DFT results

Q: What does RPBE give for the Σ3 (55-1)/(117)[1-10] asymmetric tilt grain boundary in fcc Cu (pulled along its normal at 0 K with the lateral lattice held, 53-site bicrystal 2.5 Å across at its narrowest with boundaries 13 Å apart, 450 eV cutoff, strain counted from the clean bicrystal's length, tension positive)?
A: The normal traction at 0% strain is -0.2 GPa, the normal traction at 3% strain is 3.8 GPa, the normal traction at 6% strain is 6.9 GPa, the normal traction at 9% strain is 9.6 GPa, the normal traction at 12% strain is 11.8 GPa and the normal traction at 12.75% strain is 10.7 GPa.